β-Si3N4(10-10) with surface densities of 4.5 nm⁻² for NH2 and 4.5 nm⁻² for NH, gain peak (mostly the symmetric N-H stretch of hydrogen-bonded NH2 bonded to Si) in the infrared difference spectrum (after less before, reacting groups only, field normal to the surface, 20 cm-1 line width) of the step N-H* + SiMe3(NMe2) → N-SiMe3* + HNMe2, 1.3 nm² cell by r2SCAN+rVV10 (remark: such values missed their lab check in r2SCAN+rVV10; the product may have lower forms) -> harmonic normal-mode frequency 3437 1/cm
interstitial O near the interface of SiO2 on the polar faces of 4H-SiC, 5.0 Å into the amorphous SiO2 from interface 2, the C face, (000-1), of 4H-SiC against SiO2, bonded to 2 Si at charge 0, bonded to 2 Si at charge -2, Fermi level at the VBM of 4H-SiC, against O2 molecules by HISS (remark: one site in one model; its depth differs with its charge; not checked against measurements) -> E_f (q = -1) 3.69 eV
free-standing (111) slab of nonpolar orthorhombic (Pbcn) Hf0.5Zr0.5O2 with 8 cation layers, indexed on a 4.9 × 5.7 × 5.2 Å cell, Hf and Zr in alternate planes, bare by r2SCAN on r2SCAN+rVV10 geometries (remark: not checked against measurements; it may have no barrier to the lower form; only metastable) -> surface energy σ (mean of both faces) 1.40 J/m², energy with respect to the bulk monoclinic (P21/c) phase 371.7 meV per cation, abs(E_vac(top face) − E_vac(bottom face)) 0.25 eV
OH* on Al/Cu-terminated η2-CuAl(001) (b < c < a), 1.23 nm² cell by optB88-vdW//rev-vdW-DF2 (remark: not checked against measurements; the surface itself rearranges; at best metastable in rev-vdW-DF2; lies above a mixture of thinner and denser layers in rev-vdW-DF2; may be far too high, as forms that rebuild the surface were set aside) -> ΔE_f per adsorbate at 8.1 nm^-2 vs. H2O(g) and H2(g), mean -1.54 eV, ΔE_f per adsorbate at 12.2 nm^-2 vs. H2O(g) and H2(g), mean -1.34 eV
bare GaN(10-10), band of the Si-N stretch of N bonded to three Ga and Si (mixed with the symmetric Ga-N stretch of N bonded to three Ga and Si; one mode per cell) at the reacting site after the step SiMe3(NMe2) → SiMe3* + NMe2*, 1.0 nm² cell by DFT-PBEsol (remark: the product may have lower forms) -> harmonic normal-mode frequency 735 1/cm
amorphous SiO2 with a surface F coverage of 4.1 nm⁻², etch step (*O)2SiF2 + CF3(g) → (*O)SiF2• + *OCF3 (CF3• breaking the Si-O back bond, from the O side), at a site with one Si that starts bonded to F at 1.56, F at 1.58, O at 1.60 and O at 1.61 Å, whose 1.61 Å bond breaks, 1.45 nm² cell by rev-vdW-DF2//r2SCAN+rVV10 (remark: r2SCAN+rVV10 missed its lab check on barriers; a lower path may exist; one patch of a glass that a learned potential made; one site of one small amorphous model; semilocal DFT tends to lower or remove radicals' barriers; the surface is metastable, as it has a lower form) -> forward barrier from the adsorbed state 2.18 eV, ΔE‡ measured from the separated reactants 1.95 eV, E_a,rev 0.38 eV, overall activation energy (maximum energy increase from any state to any subsequent state) 2.18 eV
V_N–F complex near the Si3N4/polar Al0.25Ga0.75N interface, 1.4 Å into the Al0.25Ga0.75N from interface 1, the metal face, (0001), of Al0.25Ga0.75N against Si3N4 by DFT-HSE06 (remark: one site in one model; a metastable level; this method missed its lab check) -> trap energy E_T − E_V for the +2/+1 transition, with respect to the Al0.25Ga0.75N valence band 3.15 eV, trap energy E_T − E_V for the +1/0 transition, with respect to the Al0.25Ga0.75N valence band 2.47 eV
Ta4N5 (space group I4/m, No. 87), B_{i} diffusion, in the slowest direction, within the (001) plane by r2SCAN+rVV10 + harmonic transition-state theory on rescaled r2SCAN geometries and vibrations (remark: not checked against measurements; the barrier for three-dimensional diffusion is at rougher settings; one hop wasn't confirmed by a DFT saddle, so a barrier may be higher; a lower path may have been missed; most of the impurity would be trapped at vacancies, so a measured diffusivity would be lower) -> log10 of the diffusion coefficient in m²/s at 100 °C -54.7, log10 of the diffusion coefficient in m²/s at 400 °C -33.1, log10 of the diffusion coefficient in m²/s at 800 °C -23.1, apparent activation energy of the diffusion coefficient at 400 °C 3.59 eV, base-10 logarithm of the Arrhenius prefactor for diffusion in m²/s at 400 °C -6.2
H3PO4-induced splitting of Al(OH)2(H2O)-NHAl(OH)2(H2O) (AlN model cluster) at its Al–N bond under aqueous conditions, 3 further explicit waters, etchant at 1 mol/L, a path on which the metal first binds the new group by ωB97M-V/SMD//B3LYP-D4 (remark: this method missed its lab check; includes the metal's uptake of water; the metal may hold too few waters; forms with a further bridge, which can be much lower, were left out) -> Gibbs free energy of association of the separated reactants into the reactant complex at 25 °C -31.7 kJ/mol, ΔG_TS1 relative to the sum of the isolated reactants (Al–O bond making, T = 25 °C) -12.8 kJ/mol, product-complex free energy at 25 °C, referenced to the free reactants -110.0 kJ/mol
S diffusion along the Σ13 (320)[001] symmetric tilt grain boundary in fcc Cu by DFT-PBEsol (remark: the same calculation in r2SCAN missed its lab check) -> E_m(S_Cu–V_Cu) along [001] 0.74 eV, E_m(S_Cu–V_Cu) along [2-30] 1.32 eV
Al_In point defect close to the interface of amorphous Al2O3 on amorphous In3GaZn2O8, 2.3 Å into the amorphous In3GaZn2O8 from interface 1, at a site bonded to 5 O by TASK (remark: one site in one model; involves a charge at which the stack's own anions bond to each other; the same calculation in HSE06 missed its lab check) -> effective U for charge state +1 0.08 eV
alpha-Al2O3 (space group R-3c, No. 167), pair made of substitutional Si on the Al site and substitutional Si on the Al site, charge -1, spin 1/2, about C3 symmetry, nucleus: Al with 6 O at 1.89 to 1.97 Å, 2.85 Å from the atom with the most spin by r2SCAN on HSE06 geometries (remark: this charge is never the stable one; the isotropic part lacks core polarization) -> ²⁷Al Fermi contact coupling A_iso -4.78 MHz, axial part b of the aluminum-27 hyperfine interaction (A∥ = A_iso + 2b) 3.85 MHz
gaseous MoCl5(NHMe2), name: pentachloro(dimethylamine)molybdenum by binary-encounter-Bethe (BEB) theory on G0W0 levels//ωB97X-D3(BJ) (remark: not checked against measurements) -> total electron-impact ionization cross section at 70 eV 31.5 Å², total electron-impact ionization cross section at 100 eV 30.2 Å², total electron-impact ionization cross section at 200 eV 23.5 Å², total electron-impact ionization cross section at 500 eV 13.5 Å², total electron-impact ionization cross section at 1000 eV 8.14 Å²
gas-phase dissociative electron attachment e⁻ + Hf(NMe2)3(O2CH) → Hf(NMe2)3 + O2CH⁻ by B2GP-PLYP-D3(BJ)//ωB97X-D3(BJ) (remark: not checked against measurements) -> thermochemical threshold at 0 K 2.55 eV
non-crystalline Ta2O5 carrying 4.7 OH per nm² of surface, O atom (in C6H17HfN2O; bonded to H and Hf; accepting 2 H bonds from O) of the adsorbed product of the step O-Hf(NEtMe)3* + H2O → O-Hf(NEtMe)2(OH)* + HNEtMe (earlier: Hf(NEtMe)4 binds at O-H and loses NEtMe as HNEtMe), coverage 0.79 per nm² by PBEsol ΔSCF on r2SCAN+rVV10 geometries (remark: not checked against measurements; one small patch, and a learned potential made the glass; the surface is metastable, as it has a lower form; the product may have lower forms) -> ΔE_B(O 1s) relative to O bound to 2 H in H2O(g) -3.70 eV
one S atom on suspended monolayer h-BN containing a six-atom single-ring pore edged by 6 atoms, each terminated with one H, where it lands by r2SCAN+rVV10 -> total spin magnetic moment 0.00 Bohr magnetons
H interstitial close to the Ge(001)/GeO2 interface, 5.0 Å into the amorphous GeO2 from interface 1, bonded to 1 O at charge +1, bonded to 1 O at charge -1 by DFT-r2SCAN (remark: one site in one model; includes a wider rearrangement of the stack; the H stays a proton, with its electrons on the stack's own atoms; not converged with the cell's size; its depth differs with its charge; the same calculation in HSE06 missed its lab check) -> thermodynamic transition level ε(+1/-1) relative to the Ge valence band maximum 0.18 eV
3C-GaP, pair made of substitutional Si on the Ga site and a vacant Ga site, charge +1, spin 3/2, about Cs symmetry, nucleus: P with 4 Ga at 2.36 to 2.37 Å, 3.79 Å from the atom with the most spin, mean of 2 alike by DFT-HSE06 (remark: the ground state is unsure; the isotropic part lacks core polarization) -> isotropic ³¹P hyperfine coupling constant 12.1 MHz, ³¹P dipolar HFC A_dip (A∥ = A_iso + 2A_dip) 6.49 MHz
Ge–Si bond oxidation by aqueous H2O2/HF in the GeH(OH)2-SiH3 cluster model of SiGe, 3 further explicit waters, etchant at 1 mol/L, its parts already together, an alternative to the lowest path found, multistep oxidation by ωB97M-V/SMD//B3LYP-D4 (remark: this method missed its lab check; ωB97M-V's barriers for Ge and SiGe are far above those from measured etch rates) -> free energy of activation ΔG_act (25 °C, max. rise from reactants or any prior minimum) 79.3 kJ/mol
In-Ga-O in the amorphous phase (In:Ga at. ratio 1:2), O atom (bonded to 1 In and 2 Ga; 3.48 Å from the defect) (the higher in coupling of 2 such) at an O vacancy (charge 0; the missing O was bonded to 3 Ga; nearest metals Ga at 1.6 Å, Ga at 2.0 Å, Ga at 2.1 Å, In at 3.3 Å and Ga at 3.4 Å) by HSE06 on r2SCAN geometries (remark: such values missed their lab check; a learned potential made the glass; includes a lasting rearrangement of the glass) -> C_Q (e²qQ/h) of ¹⁷O 4.43 MHz
In-Zn-O in the amorphous phase (In:Zn at. ratio 1:1), In atom (bonded to 6 O; 3.55 Å from the defect) at interstitial H (charge -1; as a hydroxyl; nearest metals Zn at 2.5 Å, Zn at 2.6 Å, Zn at 2.7 Å, In at 2.9 Å and Zn at 3.2 Å) by HSE06 on r2SCAN geometries (remark: such values missed their lab check, which had only other elements; a learned potential made the glass; it may ionize in a larger cell; metals trap two of the electrons, and in HSE06 such forms are almost never as stable as charge +1) -> ¹¹⁵In quadrupolar coupling constant C_Q -145 MHz
amorphous In2O3, In atom (bonded to 6 O; 3.88 Å from the defect) at an O vacancy holding one H (charge +1; as H on metal; the missing O was bonded to 4 In; nearest metals In at 2.0 Å, In at 2.1 Å, In at 2.2 Å, In at 2.9 Å and In at 3.5 Å) by DFT-r2SCAN (remark: such values missed their lab check, which had only other elements; a learned potential made the glass) -> ¹¹⁵In quadrupolar coupling constant C_Q -187 MHz, quadrupole asymmetry parameter η 0.66
Zr_Mg + V_Mg co-doped rocksalt MgO (2 and 2 per 16 f.u.), lowest arrangement found, stress-free, space group C2/m, pseudocubic axes a ≤ b ≤ c by r2SCAN+rVV10 (remark: this method missed its lab check) -> soft-mode frequency along the a axis 384 1/cm, soft TO mode frequency for E ∥ b 240 1/cm, c-axis soft-mode frequency 240 1/cm, fraction of the a-axis ionic permittivity due to the soft mode 0.15, relative weight of the soft mode in the phonon part of the permittivity (E ∥ b) 0.24, fractional soft-mode contribution to ε_ion along c 0.24
cubic BAs (space group F-43m, No. 216), pair made of substitutional Si on the B site and substitutional Si on the B site, charge 0 by DFT-r2SCAN (remark: such values missed their lab check; one k-point can split like atoms by about 0.3 eV) -> initial-state As 3d BE shift vs. pristine bulk (one atom, 1.9 Å from defect center) -0.29 eV, mean initial-state As 3d binding energy shift of 4 atoms at 2.8 Å from the defect centre, relative to the pristine crystal 0.02 eV, initial-state As 3d BE shift vs. pristine bulk (one atom, 3.5 Å from defect center) 0.11 eV, initial-state As 3d core-level shift (CLS, binding-energy scale) from the perfect lattice for one atom in the shell 3.6 Å from the defect center, ranked 3rd of the shell's 3 site classes by decreasing value -0.43 eV, As 3d BE(defective) − BE(pristine), initial state only, single atom, 2nd highest value of 3 kinds of site at 3.6 Å from the defect centre -0.36 eV, mean initial-state As 3d core-level shift (ΔBE) from the perfect lattice for 2 atoms in the shell 3.6 Å from the defect center, highest in value of the shell's 3 environments 0.11 eV